Calculated properties

Formula; System; Method; Remark; E_ads − E_ads(clean surface), positive if weaker [eV]
Al(CH3)2 adsorbed on F-precovered (13.0 nm⁻²) Al-terminated RuAl(100); in-plane cell area 1.07 nm²; RPBE//rev-vdW-DF2; "the same calculation in rev-vdW-DF2 missed its lab check on clean surfaces; the surface itself rearranges; it binds differently on the clean surface"; -1.86
HI adsorbed on the H-precovered Al-terminated θ-CuAl2(001) surface (19.2 H atoms/nm²); in-plane cell area 1.46 nm²; optB88-vdW//rev-vdW-DF2; "the same calculation in rev-vdW-DF2 missed its lab check on clean surfaces; the surface itself rearranges; an adsorbed state may be short-lived"; 0.09
Si2Cl6 adsorbed on Co/Si-terminated CoSi(100) precovered with 1.9 (EtCp) per nm²; 1.56 nm² cell; rev-vdW-DF2; "this method missed its lab check on clean surfaces; an adsorbed state may be short-lived; the clean surface's cell may differ in width"; 0.30
SiH2Cl2 on Ru/Si-terminated RuSi(110) (CsCl type) with 12.3 O/nm² precoverage; in-plane cell area 0.97 nm²; r²SCAN+rVV10//rev-vdW-DF2; "the same calculation in rev-vdW-DF2 missed its lab check on clean surfaces; the surface itself rearranges; it may split as it lands; an adsorbed state may be short-lived; the layer has a lower arrangement that the search missed; the search may have missed a lower arrangement of the layer; may include a further rebuilding of the surface; it binds differently on the clean surface"; 1.42